First-principles data

Compound  Symmetry  Case  Method  Remark  Principal ⁶⁹Ga hyperfine value (smallest in size) [MHz]  Principal ⁶⁹Ga hyperfine value (middle in size) [MHz]  Principal ⁶⁹Ga hyperfine value (largest in size) [MHz]
wurtzite GaN  P63mc, #186  Va_{Ga}-As_{N} associate, charge -2, spin 1/2, about Cs symmetry, nucleus: Ga with 4 N at 1.87 to 2.00 Å, 3.93 Å from the atom with the most spin, mean of 2 alike  HSE06 hybrid DFT  the isotropic part lacks core polarization  -14.3  -17.2  -18.2
β-Ga2O3  C2/m  Si on Ga's site next to interstitial O, charge 0, spin 1/2, on the Ga site with 4 O at a mean 1.84 Å, about C1 symmetry, nucleus: Ga with 6 O at 1.92 to 2.09 Å, 3.38 Å from the atom with the most spin  HSE06 hybrid DFT  this charge is never the stable one; the isotropic part lacks core polarization  -21.6  -24.2  -24.5